Computed values

According to r²SCAN, a Ga atom (bonded to 4 O; 3.04 Å from the defect) at an O vacancy holding two H (charge +2; as one H on metal and a hydroxyl; the missing O was bonded to 2 Ga and 1 Zn; nearest metals Ga at 1.7 Å, Ga at 1.9 Å, In at 4.0 Å, Ga at 4.0 Å and Zn at 4.2 Å) in low-density a-InGaZnO4 model with ρ = 5.24 g·cm⁻³ (remark: such values missed their lab check; a learned potential made the glass) has a quadrupole interaction constant C_Q of the ⁷¹Ga nucleus of -31.5 MHz and a quadrupolar asymmetry parameter η_Q of 0.39.

According to transition-state theory on optB88-vdW//r2SCAN+rVV10, the reaction [C11H19O2]* + RuO4 → [C11H19O2]O2RuO2* at a full inhibitor layer of 2,2,6,6-tetramethyl-3,5-heptanedione (enol) (bound by Hthd + OH* → C11H19O2* + H2O; 1.4 per nm²), less one molecule per cell, on a-SiO2 (4.1 OH/nm²) (1.45 nm² supercell, gas pressure 10 Pa) (remark: not checked against measurements; an unconfirmed saddle; one patch of a glass that a learned potential made; other bonds change too; the slab has a lower form; with estimated vibrations) has a log10 of the reverse rate constant in s⁻¹ at 250 °C of 2.7.